tetragonal B₃N₂P (space group I-4m2), P = 9 GPa / DFT-LDA / volume 7.3 Å³ per atom
Ti2WAl3 (space group P2/m) / r²SCAN+SOC / volume 15.6 Å³ per atom
BaMgAu (space group P4/nmm) / optB86b-vdW / volume 29.0 Å³ per atom
monoclinic Ag₂BaS₂SnTe₂ (space group C2) / PET-MAD-S 1.6 (machine-learned potential) / volume 30.0 Å³ per atom
monoclinic HfNi₆Sc₃Zr₂ (space group C2/m), under biaxial strain of -1% in the (001) plane / HISS / volume 15.8 Å³ per atom
Zr2C (space group R-3m) / r²SCAN+D3(BJ)+SOC / volume 17.1 Å³ per atom
monoclinic AgSn (space group P2/m) / PBEsol+D3(BJ) / volume 20.1 Å³ per atom
tetragonal AlNbTiW (space group P4mm), P = 7.5 GPa / GGA-PBEsol / volume 15.5 Å³ per atom